First-principles data

We ran DFT-r2SCAN on La₂Ir₃CoSi₄ (P4̄m2) and found that its lattice constant a is 4.087 Å and its c is 10.36 Å.
When As substituting for Si in Pt5PbSi (P4/mmm) (1 in 4) is calculated with SG4, the substitution energy E_sub is 1.80 eV.
We ran DFT-HSE06 on a sheet of Mo5Se8Te2 and found that its electron affinity χ is 3.57 eV.
When substitutional H on the O site (next to 2 As and 1 Ru) in RuAsO₄ (I4₁md) (1 in every 16 substituted) is calculated with DFT-r2SCAN, the electronic density of states near the Fermi level (within about 0.4 eV) is 0.365 states/eV per atom.